* AuAl3As2Se2 (P-4m2): r²SCAN E_f -0.58 eV atom⁻¹
* orthorhombic HgMgS₂ (Pmn2₁): LDA E_f -0.85 eV atom⁻¹
* rhombohedral BiRbK₂F₆ (R3): r²SCAN E_f -2.83 eV atom⁻¹
* tetragonal Ca₂Ba₂P₂O (I4/mmm): LDA (remark: doubtful: it includes the strain energy of another functional's geometry) E_f -1.80 eV atom⁻¹